First-principles data

Within DFT (r2SCAN), Zn_Al in CrAlF6 (space group P-31c, trigonal) (1/6 substitution) is found to have a total spin moment per cell of 17 μB and a largest local magnetic moment (spin contribution) of 2.381 μB.
Within hybrid DFT (HSE06), the (10-10) surface of UHg2 (space group P6/mmm) (13.2 Å film) is found to have a mean density of states in a window of roughly ±0.2 eV centred on E_F of 0.455 states/eV per atom, a DOS spin polarization near E_F of 1.08 % and a largest local magnetic moment (spin contribution) of 2.818 μB.
Within r²SCAN+SOC, Hg_Au (site 4 of 7) in Au13Cu3 (space group Amm2, orthorhombic) (1/26 substitution) is found to have a mean density of states in a window of roughly ±0.4 eV centred on E_F of 0.278 states/eV per atom.
Neutral Ga_i in CsFeGaF6 (space group P312, trigonal) (calculated in a cell of 27 atoms) was studied in r²SCAN+rVV10 (remark: doubtful: the moment doesn't fit the electron count, so bands are partly filled on this k-mesh), where its total spin moment per cell equals 12.51 μB and its largest local magnetic moment (spin contribution) equals 3.578 μB.
Pb_Sn in thoreaulite (Ta2SnO6) (1/4 substitution) was studied in r²SCAN+rVV10, where its substitutional energy equals -0.24 eV.
MgZn2P2 (space group C2/m, monoclinic) was studied in hybrid DFT (HSE06), where its calculated E_gap equals 1.24 eV.
the Sc3Cu2Al (101) surface (space group P4/mmm, tetragonal) (6.1 Å thick layer) was studied in DFT (r2SCAN) (remark: doubtful), where its mean density of states in a window of roughly ±0.2 eV centred on E_F equals 0.874 states/eV per atom.
Within DFT (r2SCAN), the VWSn (110) surface (space group I4/mmm, tetragonal) (8.9 Å thick layer) (remark: doubtful) is found to have a surface energy per unit area of 1.77 J/m2.
Zr3Co2Ga4 (space group C2/m, monoclinic) was studied in hybrid DFT (HSE06), where its calculated E_gap equals 0.00 eV.
Within MACE-MPA-0 (machine-learned potential), CsBiSTe (space group R3m, rhombohedral) is found to have a polycrystalline shear modulus in the Voigt-Reuss-Hill approximation of 14.19 GPa, a Hill Young's modulus E_H of 36.53 GPa, an elastic modulus C11 of 49.96 GPa, an elastic modulus C12 of 16.97 GPa, an elastic modulus C13 of 18.93 GPa and an elastic modulus C33 of 48.12 GPa.
Within r²SCAN+D3(BJ), neutral O_i in Pd6Cu2Ge (space group P-62m, hexagonal) (calculated in a cell of 27 atoms) is found to have a mean density of states in a window of roughly ±0.4 eV centred on E_F of 0.551 states/eV per atom.
Neutral V_Al in Sc4AgCu2Al (space group R-3m, rhombohedral) (calculated in a cell of 32 atoms) was studied in r²SCAN+SOC, where its mean density of states in a window of roughly ±0.4 eV centred on E_F equals 0.781 states/eV per atom.
Within DFT (PBEsol), neutral V_Zr in Zr2Co2Al (space group Immm, orthorhombic) (30 atoms per supercell, pure elements as reference) is found to have a defect formation energy of 3.52 eV.
Neutral V_Ge (site 3 of 3) in FeGe3 (space group P-1, triclinic) (calculated in a cell of 32 atoms) was studied in DFT (r2SCAN), where its average outward displacement of the defect's nearest neighbors equals 0.139 angstrom and its maximum change in position of a host atom equals 0.269 angstrom.
Ir substituting for Ge in GeS2 (space group I-42d) (6.25% Ir) was studied in DFT (r2SCAN), where its lattice parameter along the a axis equals 5.703 angstrom, its cell parameter along the c axis equals 8.948 angstrom, its average nearest-neighbor distance at the 4-coordinate dopant site equals 2.234 angstrom and its change in average atomic volume equals 0.081 %.
The (001) surface of CaLaSe2 (space group I41/amd) (17.8 Å film) was studied in HISS (remark: doubtful), where its E_vac − E_F equals 2.11 eV.